Relaxed structures from a DFT study of Be on Al's site at the intrinsic stacking fault on (111) in AlN (F-43m)

They can include metastable forms, forms that only their symmetry keeps from distorting, and reference structures, such as a clean host or a free molecule. Many lattices were held, and may come from another functional. Learned potentials proposed many of the starting structures, and made any amorphous part.

A periodic cell with the fault and a point defect at one site (131 Al, 1 Be and 132 N atoms, charge -1), relaxed in r2SCAN:
264
Lattice="9.2651 -5.3492 0 0 10.6984 0 0 0 27.6933" pbc="T T T"
Al 7.724 -2.677 0.012
Al 0.003 -0.003 0.012
Al 3.091 -0.003 0.012
Al 6.179 -0.003 0.012
Al 1.547 2.672 0.012
Al 4.636 2.672 0.012
Al 7.724 2.672 0.012
Al 0.003 5.346 0.012
Al 3.091 5.346 0.012
Al 6.18 5.346 0.012
Al 1.547 8.02 0.012
Al 4.635 8.02 0.012
N 7.722 -2.677 1.908
N 3.09 -0.003 1.908
N 6.178 -0.003 1.908
N 1.545 2.672 1.908
N 4.634 2.672 1.908
N 7.722 2.672 1.908
N 0.001 5.347 1.908
N 3.09 5.346 1.908
N 6.178 5.347 1.908
N 1.545 8.021 1.908
N 4.634 8.021 1.908
N 0.001 10.696 1.908
Al 4.634 -0.894 2.538
Al 7.722 -0.894 2.538
Al 0.001 1.781 2.538
Al 3.09 1.78 2.537
Al 6.178 1.781 2.538
Al 1.545 4.455 2.538
Al 4.634 4.455 2.538
Al 7.722 4.455 2.538
Al 0.001 7.13 2.539
Al 3.089 7.129 2.538
Al 6.178 7.13 2.539
Al 1.545 9.804 2.538
N 9.264 -3.568 4.43
N 4.632 -0.894 4.43
N 7.72 -0.893 4.431
N 3.088 1.781 4.43
N 6.176 1.782 4.43
N 1.543 4.456 4.43
N 4.632 4.456 4.43
N 7.721 4.456 4.431
N -0.001 7.131 4.431
N 3.088 7.13 4.431
N 6.176 7.131 4.431
N 1.544 9.805 4.43
Al 6.176 -1.785 5.065
Al 9.264 -1.784 5.064
Al 1.543 0.89 5.063
Al 4.632 0.89 5.063
Al 7.72 0.89 5.065
Al 3.088 3.565 5.063
Al 6.177 3.565 5.064
Al 1.543 6.239 5.065
Al 4.632 6.239 5.065
Al 7.72 6.239 5.065
Al -0.001 8.914 5.065
Al 3.088 8.913 5.064
N 6.174 -1.783 6.954
N 9.262 -1.783 6.953
N 1.542 0.891 6.952
N 4.631 0.891 6.952
N 7.719 0.891 6.954
N 3.086 3.566 6.952
N 6.176 3.566 6.953
N 9.263 3.566 6.954
N 1.542 6.24 6.954
N 4.631 6.24 6.954
N 7.719 6.241 6.954
N 3.086 8.914 6.953
Al 7.719 -2.675 7.591
Al 3.086 -0.001 7.588
Al 6.174 0 7.59
Al 9.263 0 7.591
Al 1.542 2.675 7.588
Al 4.631 2.675 7.588
Al 7.718 2.674 7.591
Al 3.086 5.348 7.59
Al 6.174 5.349 7.591
Al 9.263 5.349 7.59
Al 1.542 8.024 7.591
Al 4.63 8.024 7.591
N 9.263 -5.348 9.477
N 4.63 -2.672 9.479
N 7.719 -2.674 9.479
N 3.086 0.001 9.472
N 6.174 0.001 9.477
N 9.264 0.001 9.479
N 1.541 2.676 9.472
N 4.631 2.676 9.472
N 7.717 2.675 9.479
N 6.173 5.35 9.479
N 3.086 5.35 9.477
N 1.541 8.026 9.479
Al 6.174 -3.565 10.118
Al 1.543 -0.886 10.12
Al 4.628 -0.886 10.12
Al 7.718 -0.89 10.117
Al 0.002 1.784 10.12
Al 3.086 1.784 10.113
Al 6.17 1.784 10.12
Al 9.262 1.784 10.118
Al 1.544 4.455 10.12
Al 4.627 4.455 10.12
Al 7.719 4.459 10.117
Al 3.086 7.133 10.117
N 6.175 -3.564 12.004
N 1.545 -0.884 12.003
N 4.627 -0.884 12.003
N 7.717 -0.888 12.001
N 0.004 1.785 12.003
N 3.086 1.785 11.982
N 6.169 1.785 12.003
N 9.263 1.785 12.004
N 1.545 4.455 12.003
N 4.627 4.455 12.003
N 7.721 4.461 12.001
N 3.086 7.132 12.001
Al 7.726 -4.453 12.639
Al 3.086 -1.78 12.638
Al 6.169 -1.776 12.639
Al 7.712 0.897 12.639
Al -0.001 3.567 12.638
Al 6.173 3.567 12.638
Al 1.543 6.235 12.639
Al 4.629 6.235 12.639
Al 0.004 8.922 12.639
Al 1.564 0.906 12.672
Al 4.609 0.906 12.673
Al 3.086 3.543 12.673
N 7.729 -4.449 14.517
N 6.166 -1.776 14.517
N 9.257 -1.777 14.513
N 1.586 0.918 14.532
N 4.59 0.918 14.533
N 7.711 0.9 14.517
N 3.088 3.519 14.533
N 6.183 3.572 14.513
N 1.543 6.231 14.517
N 4.633 6.232 14.517
N 0.009 8.922 14.516
N 3.088 8.909 14.513
Al 6.176 -3.564 15.128
Al 1.563 -0.852 15.124
Al 4.612 -0.852 15.124
Al 7.716 -0.887 15.128
Al 0.042 1.783 15.124
Be 3.089 1.785 15.149
Al 6.134 1.783 15.124
Al 1.566 4.423 15.124
Al 4.61 4.424 15.124
Al 7.725 4.462 15.128
Al 0 7.134 15.128
Al 3.088 7.129 15.128
N 6.178 -3.565 17.015
N 9.264 -3.562 17.013
N 1.546 -0.894 17.013
N 4.632 -0.894 17.013
N 7.72 -0.889 17.015
N 3.09 1.784 16.959
N 6.18 1.787 17.013
N 1.541 4.46 17.013
N 4.637 4.46 17.014
N 7.724 4.46 17.015
N 0.001 7.133 17.015
N 3.09 7.131 17.015
Al 7.727 -4.454 17.619
Al 3.089 -1.781 17.618
Al 6.173 -1.779 17.618
Al 1.571 0.908 17.581
Al 4.608 0.907 17.581
Al 7.717 0.896 17.618
Al 3.089 3.538 17.581
Al 0.002 3.567 17.618
Al 6.177 3.567 17.618
Al 1.545 6.237 17.618
Al 4.634 6.236 17.619
Al 0.006 8.919 17.618
N 7.724 -4.457 19.522
N 3.091 -1.785 19.522
N 6.179 -1.783 19.522
N 1.548 0.892 19.506
N 4.634 0.892 19.507
N 7.724 0.892 19.522
N 0.001 3.567 19.522
N 3.091 3.565 19.507
N 6.181 3.567 19.522
N 1.546 6.24 19.522
N 4.636 6.24 19.522
N 0.003 8.915 19.522
Al 4.635 -2.675 20.137
Al 7.723 -2.674 20.137
Al 0.009 0.003 20.13
Al 3.091 0.004 20.126
Al 6.174 0.003 20.13
Al 1.55 2.672 20.126
Al 4.632 2.673 20.126
Al 7.724 2.676 20.137
Al 0.002 5.349 20.137
Al 3.091 5.343 20.13
Al 6.18 5.349 20.137
Al 1.548 8.023 20.137
N 4.636 -2.677 22.04
N 7.724 -2.675 22.041
N 0.005 0 22.036
N 3.092 -0.001 22.034
N 6.179 -0.001 22.036
N 1.548 2.673 22.034
N 4.636 2.673 22.034
N 7.725 2.674 22.041
N 0.003 5.348 22.041
N 3.092 5.346 22.036
N 6.181 5.348 22.041
N 1.548 8.022 22.041
Al 6.181 -3.567 22.659
Al 1.549 -0.892 22.655
Al 4.635 -0.892 22.655
Al 7.723 -0.892 22.657
Al 0.005 1.782 22.656
Al 3.092 1.782 22.653
Al 6.179 1.782 22.656
Al 1.548 4.455 22.655
Al 4.636 4.455 22.655
Al 7.727 4.457 22.657
Al 0.004 7.131 22.659
Al 3.092 7.129 22.657
N 6.181 -3.568 24.561
N 1.548 -0.894 24.558
N 4.636 -0.894 24.558
N 7.724 -0.893 24.559
N 0.004 1.781 24.558
N 3.092 1.781 24.557
N 6.18 1.781 24.558
N 1.548 4.455 24.558
N 4.637 4.455 24.558
N 7.726 4.456 24.559
N 0.004 7.13 24.561
N 3.092 7.129 24.559
Al 7.725 -4.46 25.182
Al 3.092 -1.786 25.181
Al 6.18 -1.785 25.182
Al 1.548 0.889 25.18
Al 4.636 0.889 25.18
Al 7.724 0.889 25.182
Al 0.003 3.564 25.181
Al 3.092 3.563 25.18
Al 6.181 3.564 25.181
Al 1.548 6.237 25.182
Al 4.636 6.238 25.182
Al 0.004 8.913 25.182
N 7.724 -4.461 27.08
N 6.179 -1.786 27.08
N 1.547 0.888 27.079
N 4.636 0.888 27.079
N 7.724 0.889 27.08
N 0.003 3.563 27.08
N 3.091 3.563 27.079
N 6.18 3.563 27.08
N 1.547 6.237 27.08
N 4.636 6.237 27.08
N 0.003 8.912 27.08
N 3.091 8.912 27.08

A periodic cell with the fault and a point defect at one site (131 Al, 1 Be and 132 N atoms, charge -1), relaxed in r2SCAN:
264
Lattice="9.2651 -5.3492 0 0 10.6984 0 0 0 27.6933" pbc="T T T"
Al 7.72 -2.676 0.016
Al 3.087 -0.002 0.016
Al 6.176 -0.002 0.016
Al 9.264 -0.002 0.016
Al 1.543 2.673 0.016
Al 4.632 2.673 0.016
Al 7.72 2.673 0.016
Al 3.087 5.347 0.016
Al 6.176 5.347 0.016
Al 9.264 5.347 0.016
Al 1.543 8.022 0.016
Al 4.632 8.022 0.016
N 7.72 -2.677 1.909
N 3.087 -0.002 1.909
N 6.175 -0.002 1.909
N 9.264 -0.002 1.909
N 1.543 2.673 1.909
N 4.631 2.672 1.909
N 7.719 2.673 1.909
N 3.087 5.347 1.909
N 6.175 5.347 1.909
N 9.264 5.347 1.909
N 1.543 8.022 1.909
N 4.631 8.022 1.909
Al 9.264 -3.568 2.543
Al 4.631 -0.894 2.544
Al 7.72 -0.894 2.543
Al 3.087 1.781 2.543
Al 6.175 1.781 2.543
Al 9.264 1.781 2.543
Al 1.543 4.456 2.544
Al 4.631 4.455 2.543
Al 7.719 4.456 2.544
Al 3.087 7.13 2.543
Al 6.176 7.13 2.543
Al 1.543 9.805 2.543
N 9.264 -3.568 4.433
N 4.632 -0.894 4.433
N 7.72 -0.893 4.432
N 3.087 1.781 4.433
N 6.175 1.781 4.432
N 9.264 1.782 4.432
N 1.543 4.457 4.433
N 4.631 4.456 4.432
N 7.719 4.456 4.433
N 3.087 7.131 4.432
N 6.176 7.13 4.432
N 1.543 9.805 4.433
Al 6.177 -1.785 5.07
Al 9.264 -1.785 5.071
Al 1.543 0.89 5.071
Al 4.631 0.89 5.071
Al 7.72 0.89 5.068
Al 3.087 3.564 5.071
Al 6.174 3.564 5.07
Al 9.264 3.565 5.07
Al 1.543 6.241 5.07
Al 4.632 6.239 5.068
Al 7.72 6.239 5.071
Al 3.087 8.914 5.071
N 6.179 -1.786 6.957
N 1.543 0.89 6.957
N 4.632 0.889 6.957
N 7.72 0.89 6.955
N 0 3.565 6.957
N 3.086 3.565 6.957
N 6.172 3.563 6.958
N 9.263 3.565 6.957
N 1.543 6.243 6.958
N 4.632 6.239 6.955
N 7.72 6.238 6.957
N 3.089 8.914 6.957
Al 7.725 -2.679 7.602
Al 0 -0.001 7.601
Al 3.086 -0.001 7.601
Al 6.177 -0.003 7.595
Al 1.543 2.672 7.601
Al 4.627 2.67 7.602
Al 7.719 2.673 7.595
Al 0 5.349 7.595
Al 3.087 5.349 7.595
Al 6.175 5.347 7.595
Al 1.543 8.028 7.602
Al 4.633 8.022 7.595
N 4.637 -2.676 9.481
N 7.73 -2.68 9.487
N 3.09 -0.001 9.481
N 6.18 -0.003 9.48
N 1.544 2.676 9.481
N 4.624 2.669 9.487
N 7.717 2.673 9.481
N 6.174 5.346 9.481
N 9.264 5.348 9.481
N 0.001 5.353 9.48
N 3.088 5.353 9.481
N 1.544 8.034 9.487
Al 6.184 -3.569 10.119
Al 4.631 -0.891 10.117
Al 7.727 -0.896 10.119
Al 6.17 1.781 10.119
Al 1.545 4.455 10.117
Al 4.628 4.453 10.119
Al 7.723 4.459 10.117
Al 0.002 7.139 10.119
Al 3.087 7.139 10.119
Al 1.544 -0.871 10.156
Al 0.018 1.773 10.156
Al 3.071 1.772 10.156
N 6.187 -3.571 12.007
N 4.64 -0.894 12.002
N 7.732 -0.895 12.007
N 1.546 -0.845 12.023
N 0.041 1.761 12.023
N 3.05 1.761 12.023
N 6.17 1.778 12.007
N 1.546 4.466 12.002
N 4.624 4.454 12.007
N 7.716 4.455 12.002
N 0 7.143 12.007
N 3.091 7.143 12.007
Al 7.764 -4.455 12.624
Al 6.182 -1.784 12.627
Al 3.068 -1.747 12.624
Be 1.546 0.892 12.634
Al 4.592 0.894 12.624
Al 7.722 0.892 12.628
Al 0.021 3.53 12.624
Al 3.071 3.53 12.624
Al 6.174 3.565 12.627
Al 1.546 6.246 12.627
Al 4.634 6.242 12.628
Al 0.024 8.952 12.624
N 3.095 -1.783 14.513
N 6.181 -1.782 14.514
N 1.546 0.893 14.458
N 4.638 0.89 14.513
N 7.723 0.893 14.515
N 0.003 3.572 14.513
N 3.09 3.572 14.513
N 6.177 3.567 14.514
N 9.264 3.567 14.513
N 1.547 6.244 14.514
N 4.635 6.243 14.515
N 7.72 6.24 14.513
Al 6.184 -3.566 15.118
Al 1.547 -0.859 15.08
Al 4.633 -0.889 15.117
Al 7.727 -0.893 15.118
Al 0.029 1.77 15.08
Al 3.064 1.769 15.08
Al 6.175 1.783 15.118
Al 1.546 4.458 15.117
Al 4.631 4.457 15.118
Al 7.725 4.46 15.117
Al 0.003 7.139 15.118
Al 3.09 7.139 15.118
N 6.179 -3.564 17.011
N 1.547 -0.889 16.994
N 4.636 -0.89 17.01
N 7.723 -0.889 17.011
N 0.003 1.785 16.994
N 3.09 1.785 16.994
N 6.18 1.785 17.011
N 1.547 4.461 17.01
N 4.636 4.46 17.011
N 7.722 4.459 17.01
N 0.002 7.133 17.011
N 3.091 7.133 17.011
Al 7.728 -4.454 17.608
Al 3.086 -1.778 17.608
Al 6.179 -1.781 17.616
Al 1.547 0.893 17.598
Al 4.63 0.896 17.608
Al 7.723 0.893 17.616
Al 0.003 3.562 17.607
Al 3.091 3.562 17.608
Al 6.18 3.568 17.616
Al 1.546 6.242 17.616
Al 4.635 6.242 17.616
Al 0.007 8.92 17.608
N 7.724 -4.455 19.514
N 3.09 -1.781 19.514
N 6.178 -1.781 19.519
N 1.546 0.893 19.51
N 4.634 0.894 19.515
N 7.723 0.893 19.519
N 0.002 3.567 19.514
N 3.091 3.567 19.514
N 6.179 3.568 19.519
N 1.546 6.242 19.519
N 4.635 6.242 19.519
N 0.003 8.917 19.515
Al 4.633 -2.672 20.135
Al 7.723 -2.673 20.135
Al 0.003 0.002 20.132
Al 3.089 0.002 20.132
Al 6.177 0.002 20.135
Al 1.546 2.675 20.132
Al 4.634 2.676 20.135
Al 7.724 2.677 20.135
Al 0.002 5.349 20.135
Al 3.09 5.349 20.135
Al 6.18 5.352 20.135
Al 1.546 8.026 20.135
N 4.634 -2.673 22.037
N 7.722 -2.674 22.037
N 0.002 0.001 22.035
N 3.089 0.001 22.035
N 6.178 0.001 22.037
N 1.546 2.675 22.035
N 4.634 2.676 22.037
N 7.723 2.676 22.037
N 0.001 5.35 22.037
N 3.09 5.35 22.037
N 6.179 5.351 22.037
N 1.546 8.025 22.037
Al 6.178 -3.565 22.659
Al 1.545 -0.89 22.658
Al 4.633 -0.89 22.659
Al 7.722 -0.891 22.659
Al 0.002 1.784 22.658
Al 3.089 1.784 22.658
Al 6.178 1.784 22.659
Al 1.546 4.458 22.659
Al 4.634 4.458 22.659
Al 7.723 4.459 22.659
Al 0.001 7.133 22.659
Al 3.089 7.133 22.659
N 6.177 -3.566 24.558
N 1.544 -0.892 24.558
N 4.633 -0.892 24.558
N 7.721 -0.892 24.558
N 0 1.783 24.558
N 3.089 1.783 24.558
N 6.177 1.783 24.558
N 1.545 4.457 24.558
N 4.633 4.457 24.558
N 7.721 4.457 24.558
N 0 7.132 24.558
N 3.089 7.132 24.558
Al 7.721 -4.458 25.184
Al 3.088 -1.784 25.184
Al 6.177 -1.784 25.185
Al 1.544 0.891 25.184
Al 4.633 0.891 25.184
Al 7.721 0.891 25.185
Al 0 3.566 25.184
Al 3.088 3.565 25.184
Al 6.177 3.566 25.185
Al 1.544 6.24 25.185
Al 4.633 6.24 25.185
Al 0 8.915 25.184
N 6.176 -1.785 27.08
N 1.543 0.89 27.08
N 4.632 0.89 27.08
N 7.72 0.89 27.08
N -0.001 3.564 27.08
N 3.087 3.564 27.08
N 6.176 3.564 27.08
N 1.543 6.239 27.08
N 4.632 6.239 27.08
N 7.72 6.239 27.08
N -0.001 8.914 27.08
N 3.088 8.914 27.08

A periodic cell with the fault and a point defect at one site (131 Al, 1 Be and 132 N atoms, charge -1), relaxed in r2SCAN:
264
Lattice="9.2651 -5.3492 0 0 10.6984 0 0 0 27.6933" pbc="T T T"
Al 4.633 -2.675 0.01
Al 7.721 -2.675 0.01
Al 0.001 -0.001 0.009
Al 3.089 -0.001 0.009
Al 6.177 0 0.01
Al 1.545 2.674 0.009
Al 4.633 2.674 0.009
Al 7.722 2.674 0.01
Al 0.001 5.348 0.01
Al 3.089 5.348 0.01
Al 6.178 5.349 0.01
Al 1.545 8.023 0.009
N 4.633 -2.675 1.908
N 7.721 -2.675 1.908
N 0.001 0 1.908
N 3.089 0 1.908
N 6.177 0 1.908
N 1.545 2.674 1.908
N 4.633 2.675 1.908
N 7.722 2.674 1.908
N 0 5.349 1.908
N 3.089 5.349 1.908
N 6.177 5.349 1.908
N 1.545 8.023 1.908
Al 6.177 -3.566 2.534
Al 1.545 -0.892 2.534
Al 4.633 -0.892 2.534
Al 7.721 -0.892 2.535
Al 0 1.783 2.534
Al 3.089 1.783 2.534
Al 6.177 1.783 2.534
Al 1.545 4.457 2.534
Al 4.633 4.458 2.534
Al 7.722 4.458 2.534
Al 0.001 7.132 2.534
Al 3.089 7.132 2.534
N 6.177 -3.566 4.43
N 1.544 -0.892 4.429
N 4.633 -0.891 4.429
N 7.721 -0.891 4.43
N 0 1.783 4.429
N 3.089 1.783 4.429
N 6.177 1.783 4.43
N 1.545 4.458 4.429
N 4.633 4.458 4.43
N 7.721 4.458 4.429
N 0 7.132 4.43
N 3.089 7.132 4.43
Al 7.721 -4.457 5.059
Al 3.089 -1.783 5.059
Al 6.177 -1.783 5.059
Al 1.544 0.892 5.058
Al 4.633 0.892 5.059
Al 7.721 0.892 5.06
Al 0 3.566 5.059
Al 3.089 3.566 5.059
Al 6.177 3.566 5.059
Al 1.545 6.241 5.059
Al 4.633 6.241 5.06
Al 0 8.915 5.059
N 1.544 0.891 6.949
N 7.721 -4.458 6.95
N 3.089 -1.784 6.95
N 6.176 -1.783 6.951
N 4.633 0.892 6.95
N 7.721 0.891 6.951
N 0 3.566 6.95
N 3.089 3.566 6.95
N 6.178 3.566 6.951
N 1.545 6.24 6.951
N 4.633 6.241 6.951
N 0 8.915 6.95
Al 4.633 -2.675 7.584
Al 7.721 -2.674 7.583
Al 0 0 7.582
Al 3.089 0 7.582
Al 6.177 0 7.584
Al 1.545 2.675 7.582
Al 4.633 2.675 7.583
Al 7.721 2.675 7.584
Al 0 5.349 7.584
Al 3.089 5.349 7.584
Al 6.177 5.349 7.584
Al 1.545 8.023 7.583
N 4.633 -2.675 9.474
N 7.72 -2.674 9.471
N 0 -0.001 9.47
N 3.089 -0.001 9.47
N 6.177 -0.001 9.474
N 1.545 2.675 9.47
N 4.634 2.675 9.471
N 7.721 2.674 9.474
N 0 5.349 9.474
N 3.089 5.349 9.474
N 6.177 5.349 9.473
N 1.545 8.022 9.471
Al 6.177 -3.567 10.111
Al 1.545 -0.892 10.106
Al 4.632 -0.892 10.111
Al 7.721 -0.892 10.111
Al 0 1.783 10.106
Al 3.089 1.783 10.106
Al 6.177 1.782 10.111
Al 1.544 4.456 10.111
Al 4.633 4.457 10.111
Al 7.722 4.458 10.11
Al 0.001 7.132 10.111
Al 3.089 7.132 10.111
N 6.178 -3.567 11.997
N 4.632 -0.892 11.996
N 7.722 -0.893 11.997
N 0 1.782 11.988
N 3.089 1.782 11.988
N 6.176 1.782 11.997
N 1.545 4.456 11.997
N 4.632 4.456 11.997
N 7.722 4.457 11.996
N 0 7.132 11.997
N 3.089 7.132 11.997
N 1.545 9.805 11.988
Al 7.726 -4.457 12.638
Al 3.085 -1.781 12.638
Al 6.176 -1.784 12.635
Al 1.544 0.891 12.63
Al 4.628 0.892 12.638
Al 7.721 0.891 12.636
Al 0.001 3.56 12.638
Al 3.088 3.56 12.638
Al 6.178 3.566 12.635
Al 1.545 6.239 12.635
Al 4.633 6.24 12.636
Al 0.004 8.918 12.638
N 7.728 -4.458 14.512
N 3.085 -1.779 14.512
N 6.178 -1.785 14.511
N 1.544 0.89 14.49
N 4.626 0.891 14.512
N 7.721 0.89 14.513
N 0.003 3.559 14.512
N 3.086 3.559 14.512
N 6.176 3.565 14.511
N 1.544 6.24 14.511
N 4.633 6.24 14.513
N 0.004 8.919 14.512
Al 6.184 -3.57 15.139
Al 4.631 -0.891 15.139
Al 7.727 -0.898 15.139
Al 6.17 1.779 15.139
Al 1.544 4.453 15.138
Al 4.627 4.452 15.139
Al 7.724 4.458 15.138
Al 0.002 7.138 15.139
Al 3.087 7.138 15.139
Al 1.545 -0.867 15.173
Al 0.022 1.769 15.173
Al 3.067 1.769 15.173
N 4.638 -0.896 17.015
N 7.731 -0.898 17.017
N 1.545 -0.842 17.032
N 0.044 1.756 17.032
N 3.044 1.756 17.032
N 6.168 1.776 17.017
N 1.545 4.463 17.015
N 4.623 4.451 17.017
N 7.716 4.453 17.015
N 0 7.142 17.017
N 3.089 7.142 17.017
N 6.186 7.125 17.017
Al 7.765 -4.455 17.626
Al 6.181 -1.786 17.628
Al 3.064 -1.749 17.626
Be 1.546 0.89 17.643
Al 4.589 0.894 17.626
Al 7.721 0.89 17.628
Al 0.019 3.525 17.626
Al 3.07 3.525 17.626
Al 6.174 3.563 17.628
Al 1.545 6.243 17.628
Al 4.633 6.239 17.628
Al 0.026 8.95 17.626
N 3.09 -1.785 19.526
N 6.179 -1.785 19.525
N 1.545 0.89 19.482
N 4.634 0.889 19.526
N 7.722 0.89 19.525
N 0.001 3.566 19.526
N 3.089 3.566 19.526
N 6.176 3.564 19.526
N 1.545 6.241 19.526
N 4.633 6.239 19.525
N 7.72 6.238 19.526
N -0.001 8.913 19.526
Al 4.63 -2.673 20.139
Al 7.726 -2.679 20.139
Al 0.027 0.013 20.113
Al 3.063 0.013 20.113
Al 6.173 0 20.139
Al 1.545 2.643 20.113
Al 4.629 2.67 20.139
Al 7.725 2.676 20.139
Al 0.002 5.344 20.139
Al 3.088 5.344 20.139
Al 6.181 5.349 20.139
Al 1.545 8.027 20.139
N 7.721 -2.676 22.044
N 0.002 -0.001 22.035
N 3.088 -0.001 22.035
N 6.178 -0.001 22.043
N 1.545 2.672 22.035
N 4.634 2.674 22.043
N 7.721 2.673 22.043
N 0 5.348 22.043
N 3.089 5.348 22.043
N 6.177 5.348 22.043
N 1.545 8.022 22.043
N 4.633 8.022 22.043
Al 6.178 -3.567 22.659
Al 1.545 -0.889 22.652
Al 4.629 -0.89 22.653
Al 7.721 -0.893 22.659
Al 0.004 1.78 22.652
Al 3.086 1.78 22.652
Al 6.177 1.782 22.659
Al 1.545 4.451 22.653
Al 4.633 4.456 22.659
Al 7.726 4.459 22.653
Al 0.001 7.131 22.659
Al 3.089 7.131 22.659
N 6.177 -3.567 24.563
N 1.545 -0.892 24.559
N 4.632 -0.892 24.56
N 7.721 -0.892 24.563
N 0.001 1.782 24.559
N 3.089 1.782 24.559
N 6.178 1.782 24.562
N 1.545 4.456 24.56
N 4.633 4.457 24.562
N 7.722 4.457 24.56
N 0 7.131 24.563
N 3.089 7.131 24.563
Al 7.722 -4.458 25.179
Al 3.088 -1.783 25.179
Al 6.176 -1.783 25.18
Al 1.545 0.891 25.178
Al 4.632 0.891 25.179
Al 7.721 0.891 25.182
Al 0.001 3.564 25.179
Al 3.089 3.564 25.179
Al 6.178 3.566 25.18
Al 1.545 6.239 25.18
Al 4.633 6.24 25.182
Al 0.001 8.915 25.179
N 7.722 -4.458 27.081
N 3.089 -1.784 27.081
N 6.177 -1.783 27.082
N 1.545 0.891 27.08
N 4.633 0.891 27.081
N 7.722 0.891 27.083
N 0.001 3.565 27.081
N 3.089 3.565 27.081
N 6.178 3.566 27.081
N 1.545 6.239 27.081
N 4.633 6.24 27.082
N 0.001 8.915 27.081
